Task: estimate the r²SCAN result for a Zn atom (bonded to 5 O; 3.60 Å from the defect) at an O vacancy holding one H (charge +1; as H on metal; the missing O was bonded to 4 Zn; nearest metals Zn at 1.9 Å, Zn at 2.0 Å, Zn at 2.0 Å, Zn at 2.4 Å and Zn at 3.1 Å) in amorphous Ga-Zn oxide (Ga:Zn = 1:5) (remark: such values missed their lab check; a learned potential made the glass).
Answer: electric quadrupole interaction constant C_Q(⁶⁷Zn) 18.2 MHz and EFG asymmetry parameter η 0.19

Q: What does LAK on r2SCAN geometries give for a Zn atom (bonded to 4 O; 2.83 Å from the defect) at interstitial H (charge -1; as H on metal; nearest metals Zn at 1.7 Å, Ga at 1.8 Å, Ga at 2.7 Å, Zn at 2.8 Å and Zn at 3.0 Å) in a-Ga-Zn-O (cation ratio Ga:Zn = 1:2) (remark: such values missed their lab check; a learned potential made the glass; usually not the lowest form at this charge; includes a lasting rearrangement of the glass)?
A: The electric quadrupole interaction constant C_Q(⁶⁷Zn) is -19.7 MHz.

Task: estimate the r²SCAN result for a Zn atom (bonded to 4 O; 2.43 Å from the defect) at an O vacancy holding two H (charge +2; as one H on metal and a hydroxyl; the missing O was bonded to 1 In and 3 Zn; nearest metals In at 1.9 Å, Zn at 2.2 Å, Zn at 2.2 Å, Zn at 2.3 Å and In at 3.3 Å) in amorphous In-Zn oxide (In:Zn = 1:3) (remark: such values missed their lab check; a learned potential made the glass).
Answer: electric quadrupole interaction constant C_Q(⁶⁷Zn) -18.4 MHz and EFG asymmetry parameter η 0.50

Task: estimate the HSE06 on r2SCAN geometries result for a Zn atom (neighbours O at 1.91, 1.95 and 2.08 Å; H at 1.71 Å; nearest metal Zn at 2.58 Å; 1.71 Å from the defect) at an O vacancy holding two H (charge 0; as two H on metals; the missing O was bonded to 4 Zn; nearest metals Zn at 1.8 Å, Zn at 2.1 Å, Zn at 2.4 Å, Zn at 2.8 Å and Ga at 3.4 Å) in amorphous In-Ga-Zn oxide (In:Ga:Zn = 1:3:6) (remark: such values missed their lab check; a learned potential made the glass).
Answer: electric quadrupole interaction constant C_Q(⁶⁷Zn) -22.6 MHz and EFG asymmetry parameter η 0.59